Computed values

## tetragonal SrMgPd2Ga (No. 119)
r²SCAN results
electrons per atom (filled shells, Pd 4d): 9.5
band centre from the Fermi level (filled shells, Pd 4d): -3.23 eV
electrons per atom (filled shells, Ga 4s): 1.5
band centre from the Fermi level (filled shells, Ga 4s): -6.33 eV
electrons per atom (filled shells, Ga 4p): 2.6
band centre from the Fermi level (filled shells, Ga 4p): -2.82 eV

## rhombohedral BaSr2Au (No. 160)
r²SCAN results
electrons per atom (filled shells, Ba 5p): 6.0
band centre from the Fermi level (filled shells, Ba 5p): -14.80 eV
electrons per atom (filled shells, Au 5d): 9.9
band centre from the Fermi level (filled shells, Au 5d): -4.80 eV